DFT results

Compound & Symmetry & Case & Method & Remark & Result \\
\hline
ordered Mg$_{0.5}$Hg$_{0.5}$S & P3m1 & - & HSE06 & - & average electron effective mass 0.16 mₑ \\
α-quartz SiO2 & P3221 & - & SevenNet-0 (machine-learned potential) & - & energy per atom referenced to the Fd$\bar{3}$m structure -3.62 meV per atom \\
PrPd2In & Fm-3m & - & r2SCAN & doubtful: the run may have ended in a false, metastable or unconverged electronic or spin state & magnetization M 0.54 μ_B/atom \\
In4Al2Sb3As3 & P-4m2 & +2.4% biaxial strain in the (001) plane & PBEsol & - & cell volume per atom 30.1 Å³ per atom \\
UFe4Si4 & I4/m & +3.6% biaxial strain in the (001) plane & PET-OMat-S (machine-learned potential) & not the ground state & cell volume per atom 14.3 Å³ per atom \\
Fe$_{3}$MnNi$_{3}$Pt & Cm & +3.6% shear strain between [010] and [001] & N12 & not the ground state & magnetization M 1.44 μ_B/atom \\
LiFeO2 & I41/amd & - & PBEsol & - & computed band gap 0.00 eV \\
C$_{2}$TaV$_{2}$ & R$\bar{3}$m & - & r2SCAN & - & cell volume per atom 11.1 Å³ per atom \\
OSc$_{3}$Ti & Pm$\bar{3}$m & - & LDA & not the ground state & magnetization M 0.00 μ_B/atom \\
Sc2PAlO6 & R3 & - & HSE06 & - & computed minimum vertical band gap 4.348 eV \\
CuMnRbTe$_{2}$ & I$\bar{4}$m2 & -2.4% uniaxial strain along [001] & SCAN+rVV10 & - & magnetization M 1.00 μ_B/atom \\
Br$_{6}$K$_{2}$LiSc & I4/m & - & PET-OMat-S (machine-learned potential) & without LO-TO splitting & highest Γ-point phonon frequency 245 cm^-1 \\